Calculated properties

Task: estimate the rSCAN result for α-bismuth trioxide(010) surface (4.0 Å film) (remark: doubtful: it includes the strain energy of another functional's geometry).
Answer: γ_surf 0.27 J/m^2

Task: estimate the PET-OMAD-S (machine-learned potential) result for the (11-20) surface of wurtzite CdS (P63mc) (8.3 Å film).
Answer: γ_surf 0.38 J/m^2

Q: What does PBEsol give for HfTiGa₂As₂(100) surface (C2) (4.4 Å film)?
A: The γ_surf is 0.99 J/m^2.

Task: estimate the r2SCAN result for W₂Mo(100) surface (C2/m) (9.5 Å film) (remark: doubtful: it includes the strain energy of another functional's geometry).
Answer: γ_surf 3.94 J/m^2

Q: What does PBEsol give for the (100) surface of HfTiO4 (P-421m) (9.4 Å film)?
A: The γ_surf is 1.04 J/m^2.

Q: What does r2SCAN give for In₄GaTe₅(100) surface (C2/m) (18.6 Å film) (remark: doubtful: it includes the strain energy of another functional's geometry)?
A: The γ_surf is 0.28 J/m^2.

Task: estimate the PBE result for PdSeS(100) surface (Pca2₁) (8.8 Å film).
Answer: γ_surf 0.40 J/m^2

Task: estimate the PBEsol result for GaAlPSb(112̄0) surface (R3m) (6.3 Å film).
Answer: γ_surf 0.64 J/m^2

Q: What does PBE give for MnP-type nickel monogermanide(001) surface (11.5 Å film) (remark: doubtful: it includes the strain energy of another functional's geometry)?
A: The γ_surf is 1.42 J/m^2.

Q: What does SevenNet-0 (machine-learned potential) give for Fe₃Sn(0001) surface (P6₃/mmc) (4.3 Å film)?
A: The γ_surf is 1.32 J/m^2.

Task: estimate the PBE result for ε-Ag₃Sn(001) surface (Pmmn) (5.3 Å film).
Answer: γ_surf 0.55 J/m^2

Task: estimate the PBEsol result for HfMoSi(010) surface (Pnma) (3.5 Å film).
Answer: γ_surf 2.65 J/m^2

Q: What does PBE give for Mn₂NiZn(110) surface (P4/mmm) (8.3 Å film)?
A: The γ_surf is 1.49 J/m^2.

Q: What does BLYP give for RuIr(112̄0) surface (P6̄m2) (5.4 Å film) (remark: doubtful: it includes the strain energy of another functional's geometry)?
A: The γ_surf is 2.38 J/m^2.

Q: What does PBEsol give for B2 BeNi(110) surface (9.1 Å film)?
A: The γ_surf is 2.61 J/m^2.

Q: What does PBE give for the (10-10) surface of wurtzite AlSb (P63mc) (7.6 Å film)?
A: The γ_surf is 0.46 J/m^2.

Q: What does PET-OMat-S (machine-learned potential) give for the (11-20) surface of FeNi (P-6m2) (5.0 Å film)?
A: The γ_surf is 2.34 J/m^2.

Task: estimate the PBEsol result for In₄GaPAs₄(112̄0) surface (R3m) (8.4 Å film).
Answer: γ_surf 0.55 J/m^2

Task: estimate the PBE result for hcp platinum(112̄0) surface (5.5 Å film).
Answer: γ_surf 1.78 J/m^2
In experiments on Pt (Fm-3m), the mean surface energy is 2.28 J/m² (polycrystal).

Task: estimate the SevenNet-l3i5 (machine-learned potential) result for scandium orthoaluminate(112̄0) surface (R3c) (5.1 Å film).
Answer: γ_surf 1.33 J/m^2

Task: estimate the PBEsol result for HfTi₂(112̄0) surface (P6̄m2) (4.7 Å film).
Answer: γ_surf 1.93 J/m^2

Q: What does PET-OMat-S (machine-learned potential) give for KMgSb(100) surface (P4/nmm) (4.8 Å film)?
A: The γ_surf is 0.34 J/m^2.

Task: estimate the MACE-MPA-0 (machine-learned potential) result for PtPdSi₂(010) surface (Pmn2₁) (11.1 Å film).
Answer: γ_surf 1.49 J/m^2

Q: What does r2SCAN give for Ba₂PtAuAs₂(112̄0) surface (P6̄m2) (8.9 Å film) (remark: doubtful: it includes the strain energy of another functional's geometry)?
A: The γ_surf is 0.74 J/m^2.

Task: estimate the PBE result for Nb₂AsP(010) surface (Imm2) (6.9 Å film).
Answer: γ_surf 2.37 J/m^2

Task: estimate the PBEsol result for MoWSi₄(100) surface (Cmmm) (9.0 Å film).
Answer: γ_surf 2.49 J/m^2

Task: estimate the r2SCAN result for WAl₅(101̄0) surface (P6₃22) (8.4 Å film) (remark: doubtful: it includes the strain energy of another functional's geometry).
Answer: γ_surf 2.23 J/m^2

Task: estimate the PBEsol result for the (100) surface of orthorhombic MgGeN2 (Pna21) (8.2 Å film).
Answer: γ_surf 1.75 J/m^2

Q: What does rigid-ion Morse (force field) give for the (001) surface of ZrTiO4 (P2/c) (5.2 Å film) (remark: doubtful)?
A: The γ_surf is 1.44 J/m^2.

Q: What does MACE-MPA-0 (machine-learned potential) give for L12 AlFe₃(111) surface (Pm3̄m) (4.2 Å film)?
A: The γ_surf is 1.80 J/m^2.

Task: estimate the vdW-DF-C09 result for ferroelectric lithium metatantalate(112̄0) surface (10.3 Å film) (remark: doubtful: it includes the strain energy of another functional's geometry).
Answer: γ_surf 1.63 J/m^2

Q: What does PBEsol give for HfSnS₄(110) surface (Imma) (5.1 Å film)?
A: The γ_surf is 0.44 J/m^2.